Calculated properties

an N vacancy near the interface of SiO2 on GaN(1-100), 1.7 Å into the GaN from interface 1, at a site bonded to 4 Ga / r2SCAN (remark: one site in one model; the defect moves or rebonds away from this site; includes a wider rearrangement of the stack; its rebonding leaves an atom further out short of a bond; the same calculation in HSE06 missed its lab check) / effective U for charge state +2 0.40 eV
substitutional N on an O site near the amorphous HfO₂/amorphous SiO₂ interface, 1.3 Å from interface 1 in a-HfO₂, coordinated by 3 Hf / HSE06 (remark: one site in one model; includes a wider rearrangement of the stack; not converged with the cell's size; an unsure charge correction; this method missed its lab check) / effective U for charge state +2 1.24 eV
O vacancy near the interface of Hf₀.₅Zr₀.₅O₂ on SiO₂ on Si(001), 0.6 Å into the amorphous SiO2 from interface 2, the first interface of SiO2 with Hf0.5Zr0.5O2, at a site bonded to 2 Si / HISS (remark: one site in one model; the carrier is trapped on other atoms nearby; not converged with the cell's size; the same calculation in HSE06 missed its lab check) / effective U for charge state +1 -2.96 eV
substitutional N on the O site near the interface of SiO₂ on the polar faces of Al₀.₂₅Ga₀.₇₅N, 5.5 Å deep in a-SiO₂ on N-face Al₀.₂₅Ga₀.₇₅N (000-1), interface 2, 2 Si neighbours / HSE06 (remark: one site in one model; not converged with the cell's size; an unsure charge correction; this method missed its lab check) / effective U for charge state +2 0.99 eV
H interstitial (H_i) near the interface, o-Hf₀.₅Zr₀.₅O₂(100) on a-Al₂O₃, 1.4 Å inside a-Al₂O₃ from interface 1, coordinated by 1 O (q = +1) or by 1 Hf and 1 Zr (q = -1) / TASK (remark: one site in one model; the H stays a proton, with its electrons on the stack's own atoms; its depth differs with its charge; the same calculation in HSE06 missed its lab check) / effective U for charge state 0 -2.52 eV
a Si vacancy near the interface of nitrided SiO2 on the polar faces of 4H-SiC, 5.8 Å into the 4H-SiC from interface 1, the Si face, (0001), of 4H-SiC against nitrided SiO2, at a site bonded to 4 C / HSE06 (remark: one site in one model; the defect moves or rebonds away from this site; includes a wider rearrangement of the stack; this method missed its lab check) / effective U for charge state +1 0.62 eV / effective U for charge state 0 0.13 eV
a Si vacancy near the interface of ZrO2/SiO2 on Si(001), 7.2 Å into the Si from interface 1, the upper (001) face of Si against SiO2, at a site bonded to 4 Si / r2SCAN (remark: one site in one model; a nearby site is lower; a lower state of another sort isn't counted; the defect moves or rebonds away from this site; the same calculation in HSE06 missed its lab check) / effective U for charge state 0 0.26 eV
substitutional In on an Si site near the amorphous SiO₂/amorphous InGaZnO₄ interface, 0.2 Å from interface 1 in a-SiO₂, coordinated by 4 O / TASK (remark: one site in one model; involves a charge at which the stack's own anions bond to each other; a charge may be bound only by the small cell; the same calculation in HSE06 missed its lab check) / effective U for charge state 0 0.96 eV
substitutional Ga on an Hf site near the amorphous HfO₂/amorphous InGaZnO₄ interface, 0.6 Å from interface 2 in a-HfO₂, coordinated by 8 O / HISS (remark: one site in one model; involves a charge at which the stack's own anions bond to each other; the same calculation in HSE06 missed its lab check) / effective U for charge state 0 -0.46 eV
near-interfacial O_i defect in an a-HfO₂/a-In₂O₃ stack, 0.3 Å deep in the a-HfO₂ layer measured from interface 2, with bonds to 1 Hf and 2 O when charged +2, and to 3 Hf when charged -2 / HSE06 (remark: one site in one model; includes a wider rearrangement of the stack; not converged with the cell's size; its depth differs with its charge; this method missed its lab check) / effective U for charge state -1 -0.68 eV
near-interfacial O_i defect in an a-Al₂O₃/a-SiO₂ stack, 0.9 Å inside a-Al₂O₃ from interface 2, Al coordination number 4 (q = +2) and 4 (q = -2) / TASK (remark: one site in one model; the defect moves or rebonds away from this site; not converged with the cell's size; an unsure charge correction; the same calculation in HSE06 missed its lab check) / effective U for charge state +1 0.30 eV
single germanium vacancy near the boundary between SiO₂ and (001) Si₀.₅Ge₀.₅ pseudomorphically strained to silicon, 6.4 Å deep in Si₀.₅Ge₀.₅ from interface 1, site coordinated by 2 Ge and 2 Si / TASK (remark: one site in one model; a nearby site is lower; a lower state of another sort isn't counted; the same calculation in HSE06 missed its lab check) / effective U for charge state 0 0.62 eV / effective U for charge state -1 0.34 eV / effective U for charge state -2 0.54 eV
Ga vacancy near the pseudomorphic Al₀.₅Ga₀.₅N/GaN(0001) interface, 3.6-Å depth in GaN relative to interface 1, (0001) (Ga-polar) GaN face adjoining Al₀.₅Ga₀.₅N, bonded to 4 N atoms / HSE06 (remark: one site in one model; the defect moves or rebonds away from this site; includes a wider rearrangement of the stack; this method missed its lab check) / effective U for charge state +3 0.75 eV
molecular O₂ interstitial defect in low-density a-InGaZnO₄ (4.75 g/cc), sites beside voids, averaged / DD-PBE0 (remark: a learned potential made the glass; not checked against measurements, and a related check on crystals missed) / effective U of the defect 0.57 eV
P vacancy near the HfO₂/InP(001) (In-terminated) interface, 2.0 Å into the InP from interface 2, the lower cation-terminated (001) face of InP against HfO2, at a site bonded to 4 In / HSE06 (remark: one site in one model; includes a wider rearrangement of the stack; this method missed its lab check) / effective U for charge state +1 0.90 eV / effective U for charge state 0 0.03 eV / effective U for charge state -1 0.63 eV
Si• dangling bond, back-bonded to O, O and Ge, near the SiO₂/Ge(001) interface, 1.1 Å into the a-SiO₂ from interface 2 / r2SCAN (remark: one site in one model; a nearby site is lower; a lower state of another sort isn't counted; the same calculation in HSE06 missed its lab check) / effective U for charge state 0 -0.35 eV